Formula, Space group, Case, Functional, E_f [eV atom⁻¹]
LaH2Cl, R-3m, -, RPA@r²SCAN, -1.33
PoCl2, P4/mmm, started as P4/mmm, HSE06 hybrid DFT, -0.13